crystal, space group, theory, result
benitoite-type BaTiGe3O9, -, DFT (r2SCAN), electron mass (in the ab plane) 6.6 m_e; electron mass (along c) 0.86 m_e
monoclinic Ca1 Cd5 O6, "C2/m, monoclinic", DFT (r2SCAN), electron mass (along b) 0.22 m_e; electron mass (across that direction) 0.21 m_e
tetragonal F6 Ni1 Ra2, "I4/mmm, tetragonal", r2SCAN+U, electron mass (in the ab plane) 4.7 m_e
monoclinic GaH2P3O10·2H2O, "P2/c, monoclinic", r2SCAN+rVV10, electron mass (along b) 0.50 m_e; electron mass (at 10° from c) 0.51 m_e; electron mass (at 10° from the normal to the bc plane) 0.53 m_e